First-principles data

According to r²SCAN, a sheet of Hf4Zr2Se11S (remark: doubtful: it includes the strain energy of another functional's geometry) has a ΔH_f of -1.57 eV atom⁻¹. At the GGA-PBEsol level, K4Ta3NbS12 (space group R3m) shows a ΔH_f of -1.02 eV atom⁻¹. At the HSE06@PBE level, β-Si3N4(0001) surface (5.9 Å thick) shows a VBM depth below vacuum of 7.05 eV. According to SevenNet-l3i5 (machine-learned potential), orthorhombic ordered Mg0.25Zn0.75F2 (space group Immm, orthorhombic) has a ΔH_f of -2.66 eV atom⁻¹. According to GGA-PBEsol, neutral Te on the Ni site (TeNi) in hexagonal NiTe (biaxial ε_∥ = +0.5% on (0001), 32 atoms/cell) has a mean radial displacement of the defect's first coordination shell (positive outward) of 0.206 Å and a max. displacement of host atoms of 0.254 Å. At the GGA-PBE level, tetragonal intermetallic AlCu(110) surface (space group P4/mmm, tetragonal) (11.8 Å thick) (remark: doubtful: it includes the strain energy of another functional's geometry) shows an E_surf of 1.03 J/m². At the GGA-PBEsol level, the neutral Si vacancy (VSi) (next to 4 Mo, 5 Si and 1 W) in orthorhombic WMo2Si6 (tungsten molybdenum silicide) (space group C222, orthorhombic) (36-site supercell) shows a mean radial displacement of the defect's first coordination shell (positive outward) of -0.056 Å and a max. displacement of host atoms of 0.183 Å. At the GGA-PBE level, a (11-20)-oriented surface of hexagonal TaVN2 (tantalum vanadium nitride) (space group P-6m2, hexagonal) (7.2 Å thick) shows an electron work function of 4.26 eV.